Simulation summary

According to r2SCAN, YNi2Ge2 (P4/nmm) has an unscreened Drude plasma energy of 4.80 eV, an unscreened plasma energy (minimum over polarisation directions) of 3.90 eV, a lowest bulk plasmon energy of 16.57 eV, a plasmonic figure of merit −ε′/ε″ at 633 nm of 0.36, a fraction of incident sunlight absorbed by an opaque specimen of 42 % and a VLT (10 nm film) of 38 %. At the r2SCAN level, the Ca-Pd-Au-Sn compound CaPd4AuSn2 (No. 166) shows an absorptive part of the interband relative permittivity at 0.5 eV of 62, an absorptive part of the interband relative permittivity at 0.75 eV of 38, an absorptive part of the interband relative permittivity at 1 eV of 19, an absorptive part of the interband relative permittivity at 1.25 eV of 13, an absorptive part of the interband relative permittivity at 1.5 eV of 9.7 and an absorptive part of the interband relative permittivity at 2 eV of 10. According to r2SCAN, the cobalt palladium selenide Co4PdSe8 (No. 216) has a CIE 1976 lightness of 73, a CIELAB a* of -2, a CIELAB b* of 2 and a chroma C* of 3. According to r2SCAN, the Nd-Pt-Ga compound NdPtGa (No. 62) has a density of states at the Fermi level with spin-orbit coupling of 0.52 per eV per atom. At the r2SCAN level, the Ni-Zn compound NiZn8 (No. 139) shows a g(EF) of 0.22 per eV per atom. According to r2SCAN+rVV10, Cs4AuIBr2 (P2/m) has a mean Bader effective charge QB of Cs of 0.82 e, a mean Bader effective charge QB of Au of -0.79 e, a mean Bader effective charge QB of I of -0.80 e and a mean Bader effective charge QB of Br of -0.84 e. According to r2SCAN, the calcium rhodium zinc arsenide Ca2Rh5ZnAs2 (No. 127) has a Ca 3d partial density of states at the Fermi level per eV per Ca atom of 0.086, a Rh 4d partial density of states at the Fermi level per eV per Rh atom of 0.32, a Zn 3d partial density of states at the Fermi level per eV per Zn atom of 0.007, an As 4s partial density of states at the Fermi level per eV per As atom of 0.042 and an As 4p partial density of states at the Fermi level per eV per As atom of 0.14. According to r2SCAN+rVV10, the rubidium lead mercury chloride Rb2PbHgCl6 (No. 148) has a valence-band separation Ev1 − Ev2 of 0.92 eV. According to r2SCAN+rVV10, C19H15N3OS (No. 4) has a C–H nearest-neighbor distance of 1.08 Å, a C–N nearest-neighbor distance of 1.17 Å, a C–O nearest-neighbor distance of 1.23 Å, a minimum C–C interatomic distance of 1.35 Å and a C–S nearest-neighbor distance of 1.74 Å. According to r2SCAN, VRuIr6 (P4/mmm) has an electric field gradient Vzz at V of -0.54 ×10²¹ V/m², a quadrupole asymmetry parameter for vanadium of 0.00, a magnitude of CQ(V) of 0.685 MHz, a highest ν_NQR(V) of 0.147 MHz, an electric field gradient Vzz at Ru of 1.92 ×10²¹ V/m² and a quadrupole asymmetry parameter for ruthenium of 0.00. According to r2SCAN, the Pt-In-Ga compound Pt2InGa (No. 11) has an absorption cross section per unit volume of a small sphere in water from 400 to 700 nm of 16 μm²/μm³ and an absorption cross section per unit volume of a small sphere in water from 700 to 1350 nm of 7.0 μm²/μm³. At the r2SCAN+rVV10 level, the calcium lanthanum antimonide Ca3LaSb3 (No. 198) shows a pressure coefficient of the band gap dE_g/dP of -23.5 meV/GPa, a calculated band-gap deformation potential dE_g/d ln V of 1.09 eV, a calculated direct band gap deformation potential ∂Eg,dir/∂ln V of 1.44 eV and a modulus of hydrostatic compression of 46.3 GPa. According to r2SCAN, the titanium tantalum boride TiTaB (No. 63) has a magnitude of CQ(Ta) of 532 MHz, a highest ν_NQR(Ta) of 105 MHz, an electric field gradient Vzz at B of -0.28 ×10²¹ V/m², a quadrupole asymmetry parameter for boron of 0.83, a magnitude of CQ(B) of 0.277 MHz and a highest ν_NQR(B) of 0.154 MHz. At the r2SCAN+rVV10 level, the zinc antimonide ZnSb (No. 44) shows a number of electrons in occupied 3d states per Zn atom of 10, a Zn 3d-band center vs. EF (occupied states) of -7.31 eV, a number of electrons in occupied 5s states per Sb atom of 1.8, a Sb 5s-band center vs. EF (occupied states) of -9.24 eV, a number of electrons in occupied 5p states per Sb atom of 4.0 and a Sb 5p-band center vs. EF (occupied states) of -2.63 eV. According to r2SCAN, the chromium titanium sulfide CrTi4S8 (No. 12) has a Ti–S nearest-neighbor distance of 2.38 Å and a Cr–S nearest-neighbor distance of 2.43 Å. According to r2SCAN, the Sr-Pd-Ga compound SrPd4Ga6 (No. 187) has an absorptive part of the interband relative permittivity at 3 eV of 8.2 and an absorptive part of the interband relative permittivity at 5 eV of 6.5.